Computed values

r2SCAN+rVV10 gives InP (110) surface, bare before adsorption, with 12.2 × 10¹⁴ O atoms/cm² adsorbed (lateral cell area of 1.47 nm²) (remark: a rebuilt layer, which a real surface needn't reach; from a provisional projection) an initial-state average ICOHP of the back bonds to P left unbroken, for surface In that gains 1 added O neighbours of -4.41 eV and an avg. ICOHP (In–P back bonds, intact), after modification, surface In bound to 1 added O of -4.61 eV.